| Formula | Symmetry | Theory | Remark | Formation energy referenced to the Cm phases of WMo2SSe5 and WMo2STe5 [meV per atom] |
|---|---|---|---|---|
| Mo2WSTeSe4 | Cm | HSE12 | doubtful: it includes the strain energy of another functional's geometry | 8.389 |